Compound	Symmetry	Method	Result
PbTiI₆ (lead titanium iodide)	P1̄	r2SCAN+rVV10	net spin moment 0.00 μB per atom
K₁₅Sc₇Ir₈O₃₀ (potassium scandium iridium oxide)	C2/m	HSE06	ΔHf -1.86 eV atom⁻¹